Calculated properties

[r²SCAN] delafossite PdCoO2 in R-3m, +3.6% shear strain between [1-100] and [0001]: mean distance to the closest neighbouring atom = 1.920 angstrom, shortest bond length from Co to its first coordination sphere = 1.894 angstrom, distance from Co to its farthest first-shell neighbor = 1.903 angstrom
[r²SCAN] Pb2SnTi3O9 in P4/mmm, #123, at 4 GPa: volumetric strain = -1.971 %
[PET-MAD-S 1.6+D3(BJ) (machine-learned potential)] C5H4N2O3Se2 in P-1, at 2 GPa: volume = 10.5 Å³/atom
[DD-RSH-CAM] CsNa2PO4 in I-42m: calculated bandgap energy = 8.31 eV
[PBEsol] ZrNi5Ag2 in I4/mmm, #139: electronic density of states near the Fermi level (within about 0.2 eV) = 0.594 states/eV per atom
[r²SCAN] Cu8Ge in I4/mmm, #139, -0.5% biaxial strain in the (001) plane: electronic density of states near the Fermi level (within about 0.2 eV) = 0.267 states/eV per atom, total energy per atom referenced to zero strain = 0.344 meV atom⁻¹, average in-plane normal stress (+ tensile, − compressive) = -0.791 GPa
[PBEsol] Fe2IrRh3Pt3 in Cm, #8, +1% biaxial strain in the (010) plane (remark: not the ground state): volume = 13.8 Å³/atom
[optPBE-vdW] Sn3Te2Se in R32, #155: volume = 31.9 Å³/atom
[MEAM (force field)] Pt5Cu in Amm2, #38 (remark: without LO-TO splitting): highest phonon wavenumber at q = 0 (without LO–TO splitting) = 181 cm^-1
[LAK] SbTeO in I4/mmm, #139: calculated bandgap energy = 0.00 eV
[PET-OMat-S (machine-learned potential)] SbTe2 in C2/m: formation enthalpy = -0.07 eV per atom
[r²SCAN] HfZr3Ni2Ge2Si2 in Cm: shortest bond length from Hf to its first coordination sphere = 2.768 angstrom, distance from Hf to its farthest first-shell neighbor = 2.973 angstrom